First-principles data

Formula  System  Theory  Remark  Result
the gas-phase ligand exchange Rh(acac)(cod) + BCl3 → Rh(cod)Cl + BCl2OC(CH3)(CHC(CH3)(O))  acac: acetylacetonate, cod: 1,5-cyclooctadiene  PW6B95-D3(BJ)//ωB97X-D3(BJ)  not checked against measurements  enthalpy of reaction at 298 K -48.7 kJ/mol
gas-phase addition reaction of RuOF4 with HBr giving Ru(OH)BrF4  -  PBE0-D3(BJ)//ωB97X-D3(BJ)  not checked against measurements; spin-contaminated  enthalpy of reaction at 298 K -12.0 kJ/mol
gas-phase oxidative addition Ru(Me-amd)2(CO) + SiH2Cl2 → RuH(Me-amd)2(SiHCl2)(CO)  Me-amd: N,N'-dimethylacetamidinate  PW6B95-D3(BJ)//ωB97X-D3(BJ)  the same calculation in ωB97M-V missed its lab check on transition metals' reaction enthalpies; the bond is only partly broken in the product  enthalpy of reaction at 298 K -130.2 kJ/mol
gas-phase reaction of PtCl2(CO)2 with HI giving the oxidative-addition product PtHCl2I(CO)2  -  PBE0-D3(BJ)//ωB97X-D3(BJ)  the same calculation in ωB97M-V missed its lab check on transition metals' reaction enthalpies  enthalpy of reaction at 298 K 64.8 kJ/mol
gas-phase reaction Hf(CH3O)3Cp + SiH(OSiH3)3 → HfH(CH3O)3 + Si(OSiH3)3(cyclo[CHCHCHCHCH])  second reactant: a molecular model of a hydride; surface modeled: silica  ωB97M-V//ωB97X-D3(BJ)  not checked against measurements  enthalpy of reaction at 298 K 130.1 kJ/mol; ΔrG(100 °C, 1 bar) 127.0 kJ/mol; ΔrG(200 °C, 1 bar) 125.8 kJ/mol; ΔrG(300 °C, 1 bar) 124.4 kJ/mol; ΔrG(400 °C, 1 bar) 123.0 kJ/mol
insertion reaction GeH4 + SiHCl → GeH3SiH2Cl in the gas phase  -  ωB97M-V//ωB97X-D3(BJ)  -  enthalpy of reaction at 298 K -189.6 kJ/mol; ΔrG(100 °C, 1 bar) -138.4 kJ/mol; ΔrG(200 °C, 1 bar) -124.6 kJ/mol; ΔrG(300 °C, 1 bar) -110.9 kJ/mol; ΔrG(400 °C, 1 bar) -97.3 kJ/mol
gas-phase protolysis MoHCp2I + HI → MoCp2I2 + H2  -  ωB97M-V//ωB97X-D3(BJ)  this method missed its lab check on transition metals' reaction enthalpies  enthalpy of reaction at 298 K -55.4 kJ/mol; ΔrG(100 °C, 1 bar) -42.9 kJ/mol; ΔrG(200 °C, 1 bar) -39.6 kJ/mol; ΔrG(300 °C, 1 bar) -36.5 kJ/mol; ΔrG(400 °C, 1 bar) -33.5 kJ/mol
gas-phase Cu(Me-amd) + CH3 -> Cu(CH3NC(CH2)NCH3) + CH4  Me-amd: N,N'-dimethylacetamidinate  CCSD(T)//ωB97X-D3(BJ)  the same calculation in ωB97M-V missed its lab check on transition metals' reaction enthalpies  enthalpy of reaction at 298 K -33.3 kJ/mol